rev-vdW-DF2 run on BH2OC(CF3)(CHC(CF3)(O)) adsorbed on Rh(100) (remark: a lower, chelated state may have been missed; some starts fell apart, so it may be short-lived) finished: shortest bond from adsorbate B to surface Rh = 2.18 Å, shortest bond from adsorbate H to surface Rh = 1.64 Å, shortest bond from adsorbate C to surface Rh = 2.10 Å, shortest bond from adsorbate O to surface Rh = 2.11 Å, longest B-H bond length within the adsorbate = 1.49 Å, B-O bond length within the adsorbate = 1.40 Å